Computed values

Q: What does HSE06-D3//r2SCAN+rVV10 give for Si(OEt)4 adsorbed on dried amorphous SiO2, with strained, exposed Si and 1.4 free OH per nm² (molecularly adsorbed at 0.69 per nm²) (remark: the same calculation in r2SCAN+rVV10 missed its lab check; one small patch, and a learned potential made the glass; the surface is metastable, as it has a lower form; at best metastable, as a reacted form is lower in r2SCAN+rVV10)?
A: The E_slab+ads − E_slab − E_ads,free is -1.90 eV.